Task: estimate the PET-OMAD-S (machine-learned potential) result for CsRbV2N4 (F-43m) (remark: doubtful: the cell and its end members may not have kept one structure).
Answer: energy of mixing from RbVN2 and CsVN2 in the Fd-3m structure -0.797 meV/atom